Simulation summary

Q: What does DD-PBE0 on HSE06 geometries give for the (Si_B + Vac_N) complex in c-BN (charge 0, spin 1, about C3v symmetry, nucleus: Si with 3 N at 1.85 Å and 3 B at 2.18 Å, part of the defect and with the most spin)?
A: The spin-up minus spin-down electron count in the atom's Voronoi cell is 0.361 electrons.

Q: What does r2SCAN+rVV10//rev-vdW-DF2 give for NbBr5 adsorbed on the N(CH3)2-precovered Si-terminated NbSi2(10-12) surface (3.3 N(CH3)2/nm²) (1.53 nm² cell) (remark: the same calculation in rev-vdW-DF2 missed its lab check on clean surfaces; the layer rearranges into a higher form than its reference, and a lower one may exist; it may split as it lands; the search may have missed a lower arrangement of the layer)?
A: The energy of adsorption (negative = exothermic) is -1.96 eV.

Task: estimate the rev-vdW-DF2 result for SiH3SiH2 adsorbed on the CH3O-precovered Si-terminated TaSi2(10-12) surface (7.9 CH3O/nm²) (1.53 nm² cell) (remark: the surface itself rearranges; an adsorbed state may be short-lived; the layer has a lower arrangement that the search missed; the search may have missed a lower arrangement of the layer; may include a further rebuilding of the surface).
Answer: shortest silicon-silicon bond from adsorbate to surface 2.37 Å, shortest adsorbate-to-substrate Si–Ta bond distance 2.66 Å, shortest adsorbate-to-substrate H–Ta bond distance 1.83 Å, shortest adsorbate-to-substrate H–Si bond distance 1.88 Å, longest intra-adsorbate Si-H bond length 1.89 Å and intra-adsorbate Si–Si bond length 2.36 Å

Task: estimate the r²SCAN result for an H atom (of a hydroxyl; nearest O at 1.015 and 1.61 Å; its O has In at 2.14 Å (which has 5 O), In at 2.27 Å (6 O), In at 2.42 Å (6 O)) at interstitial H (charge +1; as a hydroxyl; nearest metals In at 2.5 Å, In at 2.6 Å, In at 2.7 Å, In at 2.8 Å and In at 2.9 Å) in amorphous In2O3 (remark: such values missed their lab check, which had only other elements; a learned potential made the glass).
Answer: ²H quadrupolar coupling constant (C_Q) 0.160 MHz and quadrupolar asymmetry 0.07

Q: What does r2SCAN with half a core hole give for an O atom (of a hydroxyl; neighbours In at 2.08 Å (which has 6 O), In at 2.29 Å (6 O), In at 2.51 Å (7 O); H at 0.982 Å; 0.98 Å from the defect) at interstitial H (charge +1; as a hydroxyl; nearest metals Zn at 2.5 Å, In at 2.5 Å, Ga at 2.7 Å, In at 2.7 Å and In at 2.9 Å) in amorphous In-Ga-Zn oxide (In:Ga:Zn = 2:1:1) (remark: such values missed their lab check; a learned potential made the glass; includes a lasting rearrangement of the glass)?
A: The chemical shift of the O K absorption edge onset vs. the same atom with the defect absent is 1.90 eV and the shift in the center of gravity of the O K-edge absorption relative to the same atom without the defect is 1.32 eV.

Task: estimate the ωB97M-V/SMD//B3LYP-D4 result for INT2, acid hydrolysis of the Si–O bond of cluster Si(OSiH3)F2–OSiH3 (models SiO2) with H3O⁺ in water (4 further explicit waters, etchant at 1 mol/L, associative path; at this point: adduct).
Answer: bond order (Wiberg) of the Si–O linkage to the departing fragment 0.41, charge of the central Si in Knizia's intrinsic atomic orbital scheme 1.99 e and q_IAO(leaving O) -0.85 e

Q: What does r2SCAN on HSE06 geometries give for Hf on La's site next to a vacancy of La in hexagonal La2O3 (P-3m1) (charge +1, spin 1/2, about C1 symmetry, nucleus: O with 1 O at 1.33 Å and 2 La at 2.63 to 2.79 Å, part of the defect and with the most spin) (remark: a lower, rearranged state exists; in a test radical the isotropic part was over 25% off the all-electron value)?
A: The a_iso(¹⁷O) is -68.2 MHz and the ¹⁷O anisotropic HFCC A_aniso (A∥ = A_iso + 2A_aniso) is -91.8 MHz.

Task: estimate the optB88-vdW on rev-vdW-DF2 geometries result for an ordered monolayer of the alkyne C8H6 (R-C≡CH → RCC* + ½ H2, R = phenyl) on bare (111)-oriented nickel surface (remark: not checked against measurements; a small difference, which magnifies errors).
Answer: ΔE_rxn per additional molecule for a coverage change from 3.21 to 3.85 nm⁻² (exothermic if negative) -2.4 eV and ΔE_rxn per additional molecule for a coverage change from 3.85 to 4.81 nm⁻² (exothermic if negative) -1.9 eV

Q: What does HSE06 on r2SCAN geometries give for an In atom (bonded to 4 O; to 5 O without the defect; 3.50 Å from the defect) at interstitial H (charge +1; as a hydroxyl; nearest metals In at 2.5 Å, In at 2.5 Å, In at 2.6 Å, In at 2.7 Å and In at 3.5 Å) in non-crystalline In-Zn oxide of metal composition In:Zn = 1:2 (remark: such values missed their lab check, which had only other elements; a learned potential made the glass; includes a lasting rearrangement of the glass)?
A: The C_Q (e²qQ/h) of ¹¹⁵In is -330 MHz.

Task: estimate the r2SCAN+rVV10 result for a C atom (bonded to 2 O) of intact adsorbed CO2 on fluorinated monoclinic HfO2(001) surface with 7.6 bridging F atoms per nm² (coverage 0.95 per nm²) (remark: one of several forms of this termination; the surface is metastable, as it has a lower form).
Answer: min. C-O bond distance 1.15 Å, longest C–O bond length 1.17 Å and height relative to the topmost heavy atom of the surface before adsorption 1.7 Å

Q: What does optB86b-vdW on r2SCAN geometries give for Hf_Ti in TiN (Fm-3m) (rich limits set by the pure elements or spontaneous vacancies, ignoring other compounds) (remark: not checked against measurements)?
A: The solution energy of Hf under Ti-rich conditions, relative to bulk Hf is -0.55 eV and the solution energy of Hf under N-rich conditions, relative to bulk Hf is -3.06 eV.

Q: What does r2SCAN+rVV10 give for the reaction Ge-Se + NH3 → Ge-NH2 + H-Se of one molecule with one Ge-Se bond in a-GeSe2 (at one 2.4 Å bond picked for a low transition state, with the attacked Ge bonded to 4 Se, and the leaving Se to 2 Ge at an angle of 79° to the bond, at the transition state) (remark: a learned potential made the glass; a higher saddle may lie on the way)?
A: The imaginary vibrational frequency with the remaining glass atoms frozen is 240 cm⁻¹, the Ge(attacked)–Se(leaving) distance is 4.28 Å, the separation between the Ge under attack and the incoming molecule's N is 1.84 Å, the distance between the N of the molecule and the transferred H is 2.30 Å and the leaving Se–transferred H separation is 1.48 Å.

Task: estimate the HSE06 result for interstitial hydrogen near the GeO2/Ge(111) heterointerface (2.9 Å into the Ge from interface 1, bonded to 1 Ge at charge +1, bonded to 1 Ge at charge -1) (remark: one site in one model; its depth differs with its charge; this method missed its lab check; includes rebonding).
Answer: ε_vert(0→+1) − E_V(Ge) -0.32 eV, E_relax after vertical transition (0 → +1) 0.65 eV and mass-weighted structural difference between the equilibrium geometries in charge states +1 and 0 23.7 amu^½ Å

Q: What does rev-vdW-DF2 on r2SCAN+rVV10 geometries give for one N2 molecule in a-Al3O3N (at one cell's lowest site, centred 2.11 Å from the nearest atom of the undisturbed glass, closest contact N to Al 2.33 Å) (remark: not checked against measurements; a learned potential made the glass; for the intact gas, which may also react with the glass)?
A: The solution energy (relative to the free gas, negative if bound) is 2.37 eV.

Q: What does G0W0@ωB97X-D3(BJ)//ωB97X-D3(BJ) give for gaseous TiCl3(OMe) (name: trichloro(methoxo)titanium) (remark: not checked against measurements)?
A: The electron binding energy of occupied level 1, numbered downward from the highest with degenerate levels taken together is 11.4 eV, the electron binding energy of occupied level 2, numbered downward from the highest with degenerate levels taken together is 11.5 eV, the electron binding energy of occupied level 3, numbered downward from the highest with degenerate levels taken together is 12.4 eV, the electron binding energy of occupied level 4, numbered downward from the highest with degenerate levels taken together is 12.4 eV, the electron binding energy of occupied level 5, numbered downward from the highest with degenerate levels taken together is 12.8 eV and the electron binding energy of occupied level 6, numbered downward from the highest with degenerate levels taken together is 13.1 eV.

Task: estimate the G0W0@ωB97X-D3(BJ)//ωB97X-D3(BJ) result for gaseous ReO2(NH2) (name: amidodioxorhenium) (remark: not checked against measurements).
Answer: electron binding energy of occupied level 1, numbered downward from the highest with degenerate levels taken together 8.8 eV, electron binding energy of occupied level 2, numbered downward from the highest with degenerate levels taken together 11.8 eV, electron binding energy of occupied level 3, numbered downward from the highest with degenerate levels taken together 11.8 eV, electron binding energy of occupied level 4, numbered downward from the highest with degenerate levels taken together 12.5 eV, electron binding energy of occupied level 5, numbered downward from the highest with degenerate levels taken together 13.3 eV and electron binding energy of occupied level 6, numbered downward from the highest with degenerate levels taken together 13.9 eV